DFT results

| Formula | Symmetry | System | Functional | Remark | Result |
|---|---|---|---|---|---|
| Hf3Si2 | P4/mbm | - | AM05+U | - | density of states within about 0.4 eV of the Fermi energy 0.649 states/eV per atom |
| B19 MoRh | Pmma | - | PBEsol | - | density of states within about 0.2 eV of the Fermi energy 0.771 states/eV per atom; average Fermi velocity 5.169 10⁵ m/s |
| Sn3Pt2S10 | C2/m | - | r²SCAN+rVV10 | - | formation energy per atom -0.6 eV per atom |
| AgTlSn2Cl6 | P1 | Pb incorporated on the Sn sublattice (3-fold site), on 1 of 6 sublattice sites | WC | doubtful: it includes the strain energy of another functional's geometry | ΔE_sub -0.3 eV |
| ordered InP0.25As0.25Sb0.5 | P3m1 | (11-20) facet, t_film = 6.6 Å | r²SCAN | - | E_vac − E_CBM 4.2 eV |
| NaMnBi | P4/nmm | Sn incorporated on the Bi sublattice, on 1 of 8 sublattice sites | HSE06 | - | theoretical maximum bandgap in the neighbourhood of the Fermi energy 0.708 eV; theoretical energy separation between the highest filled and lowest empty states 0.000 eV |
| RuPdGeSi | Pmn21 | (010) facet, t_film = 11.3 Å | r²SCAN | - | surface formation energy 2.1 J m-2 |
| TiSn2TaS8 | - | atomically thin sheet | HISS+SOC | doubtful | vacuum work function 5.8 eV |
| CsC2O2 | C2/m | neutral interstitial Cs, 40-atom simulation cell | LDA | - | total spin moment per cell 0.977 μ_B; highest spin magnetic moment among all atomic sites 0.070 μ_B |
| ordered PbHf0.75Ti0.25O3 | Pm | - | r²SCAN+rVV10 | doubtful: it includes the strain energy of another functional's geometry | formation energy per atom -2.8 eV per atom |
| ZrAuGa | Pnma | (110) facet, t_film = 6.9 Å | r²SCAN+D3(BJ) | - | density of states within about 0.2 eV of the Fermi energy 0.569 states/eV per atom |
| Zr4ZnSb | P4/mcc | (101) facet, t_film = 6.5 Å | PBEsol | - | surface formation energy 1.6 J m-2 |
| SrCoNi2 | R-3m | (11-20) facet, t_film = 6.0 Å | mBEEF | - | density of states within about 0.2 eV of the Fermi energy 0.657 states/eV per atom; spin polarisation in the vicinity of the Fermi level -36.27 %; highest spin magnetic moment among all atomic sites 1.981 μ_B |
| Cd5Hg3Se6Te2 | P1 | neutral Se vacancy (site 1 of 6), 32-atom cell | r²SCAN | - | theoretical maximum bandgap in the neighbourhood of the Fermi energy 0.970 eV; theoretical energy separation between the highest filled and lowest empty states 0.970 eV |
| NiAl5 | P4/mmm | (110) facet, t_film = 7.9 Å | HISS | - | vacuum work function 4.5 eV |
| Nb5Si3 (pentaniobium trisilicide) | Fmmm | Au incorporated on the Nb sublattice (11-fold site), on 1 of 20 sublattice sites | r²SCAN+SOC | - | density of states within about 0.4 eV of the Fermi energy 0.392 states/eV per atom |
| Mn3Si4 | I4/mmm | (001) facet, t_film = 9.2 Å | HSE06 | - | vacuum work function 4.1 eV |
| V3Mo3Al | P-1 | (100) facet, t_film = 10.2 Å | HSE06 | - | theoretical band gap Eg 0.0 eV |
| SrCa8Bi6 | R-3 | - | PET-OMAD-S (machine-learned potential) | - | mean atomic volume 35 Å³ per atom |
| RuCoCuAl | F-43m | (110) facet, t_film = 6.1 Å | HSE06 | doubtful: it includes the strain energy of another functional's geometry | surface formation energy 1.7 J m-2 |
| YSc5Ga2N8 | Cm | neutral Ga vacancy (5-fold site), 48-atom simulation cell | HSE06 | - | theoretical maximum bandgap in the neighbourhood of the Fermi energy 1.705 eV; theoretical energy separation between the highest filled and lowest empty states 0.000 eV |
| Ba2SrZr2PbO9 | P-3m1 | - | PBEsol | doubtful: the cell and its end members may not have kept one structure | mixing energy relative to Ba3Zr2PbO9 and Sr3Zr2PbO9 in the P-3m1 structure -0.391 meV/atom |
| Na2SnI3Cl | Amm2 | - | PBEsol | - | me* 0.58 m0 |
| RbMgCl3 (rubidium magnesium chloride) | P63/mmc | neutral Rb vacancy (site 2 of 2), 40-atom cell, chemical potentials of the pure elements | PBEsol | - | formation energy 5.4 eV |
| IrPd2AgO6 | R3 | - | SevenNet-0 (machine-learned potential) | - | elastic stiffness coefficient c44 18.75 GPa; Poisson's ratio (Voigt–Reuss–Hill average) 0.415; longitudinal acoustic velocity (polycrystalline average) 4.357 km/s; S-wave velocity of the polycrystalline material 1.657 km/s; θD from the mean sound velocity 243.9 K |
| HfTi9Ge6 | P312 | - | r²SCAN | - | unit-cell parameter a 7.593 Å; unit-cell edge length c 5.265 Å |
| ZnGeN2 | I-42d | (110) surface, 8.0 Å film | WC | doubtful: it includes the strain energy of another functional's geometry | surface formation energy 1.9 J m-2 |
| HfSe3 (hafnium triselenide) | P21/m | Ag incorporated on the Se sublattice (site 2 of 3), on 1 of 24 sublattice sites | rev-vdW-DF2 | doubtful: it includes the strain energy of another functional's geometry | ΔE_sub 0.4 eV |
| Cr3Pt5 | Cmmm | - | r²SCAN | - | B0 209 GPa |
| Sn2Se3 (tin sesquiselenide) | Pnma | - | r²SCAN | - | mean atomic volume 28 Å³ per atom |
| InGa2PAs2 | Cm | S incorporated on the As sublattice (next to 3 Ga and 1 In), on 1 of 12 sublattice sites | PBEsol | doubtful | ΔE_sub 0.2 eV |
| In7FeSe8 | Cm | far configuration | BEEF-vdW | doubtful: it includes the strain energy of another functional's geometry | defect pairing energy (negative when pairing is favourable) -0.212 eV |